Simulation summary

r2SCAN predicts that Ta substituting for Nb in Sr3Nb2O7 (I4/mmm) (1 in 4) has a unit-cell parameter a of 4.021 angstrom, a lattice parameter c of 20.76 angstrom, an average distance from the dopant site to its 6 nearest neighbors of 2.002 angstrom and a ΔV<sub>atom</sub>/V<sub>atom</sub> of 0.015 %. r2SCAN predicts that a Nb atom occupying a Sc lattice site (next to 7 Ga) in Sc<sub>4</sub>PdGa<sub>3</sub> (Pmm2, #25) (1 in every 16 substituted) has a unit-cell parameter a of 3.505 angstrom, a lattice parameter b of 4.175 angstrom, a lattice parameter c of 10.43 angstrom, an average distance from the dopant site to its 7 nearest neighbors of 2.787 angstrom and a ΔV<sub>atom</sub>/V<sub>atom</sub> of -1.244 %.